Calculated properties

Sn2Ge2S5Se3 [Cm]
functional: PBEsol
average volume per atom: 22 A^3/atom